Simulation summary

r2SCAN+rVV10 predicts that the 237Np Mössbauer effect in Np(HPO₃)₂ (P3̄m1) has an isomer shift against NpAl2 (Np) of -8 mm/s.

DFT (r2SCAN) gives crystalline Nb3HfC4 on amorphous HfO2 with 7 O/nm² between them (remark: a learned potential made the glass) a work function of the parted electrode of 5.490 eV.

r2SCAN+SOC gives conduction-band electrons in NZP-type BaZr₄(PO₄)₆ (remark: The electrons are so heavy that they may hop rather than move in bands, which the calculation assumes) a Seebeck coefficient at 600 K (doping 1e+21 per cm³) of -182 μV/K.

r2SCAN+U predicts that manganese(II) metaphosphate (C2/c) (temperature: 300 K) has a lattice thermal conductivity within one 100 nm grain (a) of 0.98 W/(m K) and a lattice thermal conductivity within one 100 nm grain (c) of 1.1 W/(m K).

DFT (r2SCAN) predicts that Ca₃Ir₂Si₄ (C2/m) has a field gradient Vzz (Ir) of -12.9 ×10²¹ V/m², a field gradient's asymmetry (Ir) of 0.67, a quadrupole coupling size (Ir) of 254 MHz and a highest NQR line (Ir) of 136 MHz.

hybrid DFT (HSE06) gives F on Se's site in TeSe (P1) (site 1a at 0.5 0.23 0.68) a transition level above valence band (+1/0) of 0.52 eV, a transition level below conduction band (+1/0) of 0.50 eV, a transition level above valence band (0/-1) of 0.57 eV and a transition level below conduction band (0/-1) of 0.45 eV.

r2SCAN+rVV10 with HSE06 band edges gives the Te_In defect in In₂MoO₄(TeO₃)₂ (P2₁/c) (4e site at (0.18, 0.74, 0.13), most favorable growth conditions for the defect) (remark: further charges may be stable) a formation energy with Fermi level in mid gap of 0.67 eV.

r2SCAN+rVV10 with HSE06 band edges gives Mn on Sn's site in Ba13Sn8Si6As22 (I-42m) (in the growth that favours it most) a formation energy with Fermi level at valence band top (charge 0) of 1.07 eV.